{"compound": "GaP", "space_group": "R-3m, rhombohedral", "method": "PET-MAD-S 1.6 (machine-learned potential)", "E − EZB [meV atom⁻¹]": 130.9}
{"compound": "NiAs-type MgTe", "space_group": "P6_3/mmc, hexagonal", "method": "DFT (r2SCAN)", "E − EZB [meV atom⁻¹]": 57.61}
{"compound": "InP", "space_group": "P6_3/mmc, hexagonal", "method": "AM05", "remark": "doubtful: it includes the strain energy of another functional's geometry", "E − EZB [meV atom⁻¹]": 267.7}
{"compound": "BP", "space_group": "P-6m2", "method": "MACE-MPA-0 (machine-learned potential)", "E − EZB [meV atom⁻¹]": 1405}
{"compound": "wurtzite CdS", "space_group": "P6_3mc, hexagonal", "method": "DFT-PBEsol", "remark": "doubtful: it includes the strain energy of another functional's geometry", "E − EZB [meV atom⁻¹]": 0.17}
{"compound": "2H-SiC", "system": "input structure: wurtzite (B4)", "method": "DFT-PBE", "E − EZB [meV atom⁻¹]": 5.58}
{"compound": "wurtzite GaAs", "space_group": "P63mc", "method": "WC", "remark": "doubtful: it includes the strain energy of another functional's geometry", "E − EZB [meV atom⁻¹]": 11.19}
{"compound": "2H-ZnSe", "method": "PET-MAD-S 1.6 (machine-learned potential)", "remark": "doubtful: it includes the strain energy of another functional's geometry", "E − EZB [meV atom⁻¹]": 6.62}
{"compound": "wurtzite AlAs", "space_group": "P6_3mc, hexagonal", "method": "DFT (LDA)", "remark": "doubtful: it includes the strain energy of another functional's geometry", "E − EZB [meV atom⁻¹]": 4.55}
{"compound": "AlN", "space_group": "P-6m2, hexagonal", "method": "PBE+D3(BJ)", "E − EZB [meV atom⁻¹]": 753.8}
{"compound": "SiGe", "space_group": "P63/mmc", "method": "LDA (VWN)", "remark": "doubtful: it includes the strain energy of another functional's geometry", "E − EZB [meV atom⁻¹]": 274.3}
{"compound": "NaCl-type CdTe", "method": "DFT (r2SCAN)", "remark": "doubtful: it includes the strain energy of another functional's geometry", "E − EZB [meV atom⁻¹]": 169.9}